Calculated properties

crystal  space group  case  theory  remark  result
InCu3O2  R-3m  +3.6% biaxial strain in the (0001) plane  PBEsol  -  average DOS within approximately ±0.2 eV of the Fermi level 0.053 states/eV per atom; energy difference ΔE with respect to the unstrained lattice 5.633 meV per atom; average of the two in-plane principal stresses (tension taken as positive) 1.526 GPa
Ga3AlSb4  Pmm2  -  PBEsol  doubtful: the gap is so narrow that the bands may be inverted  hole eff. mass (directional harmonic avg.) 0.071 mₑ
cadmium metastannate (CdSnO3)  R32  (0001) in-plane biaxial strain of +1.5%  MACE-MPA-0 (machine-learned potential)  -  volume per atom 13.6 Å³ per atom
MgAl2H8  -  sheet, +1% biaxial strain in its plane  PET-OMAD-S (machine-learned potential)  -  energy difference ΔE with respect to the unstrained lattice 0.553 meV per atom; average in-plane stress (tensile positive) 0.385 N/m
La2Pt2O7  Fd-3m  -  PBEsol  -  conduction-band effective mass 1.19 mₑ
VSe2  -  sheet, -1.5% uniaxial strain along a shortest lattice vector  MACE-MPA-0 (machine-learned potential)  -  energy difference ΔE with respect to the unstrained lattice 1.330 meV per atom; uniaxial stress (tension positive) -0.878 N/m
K2MgCrF6  I4/mmm  at 5 GPa  PBE0  -  magnetization M 0.40 μB/atom
tin (Sn)  Pm-3m  -  SCAN  -  average DOS within approximately ±0.4 eV of the Fermi level 0.532 states/eV per atom; maximum zone-centre phonon frequency ω_max of the modelled cell 116.5 1/cm
CdGeBr6  R3  on the lattice of CdSnBr6  r²SCAN+rVV10  -  theoretical VBM–CBM gap 1.62 eV
Cd2SeTe  C2  -  PBEsol  -  formation energy per atom -0.46 eV/atom
SnZr2O6  C2  -  PBEsol  -  average distance from the Zr site to its 4 nearest neighbors 1.951 angstrom
ZrSi3C2Ge2  Cm  -  MACE-MPA-0 (machine-learned potential)  -  lowest q = 0 optical phonon frequency ν_opt (minus sign if imaginary) 72.03 1/cm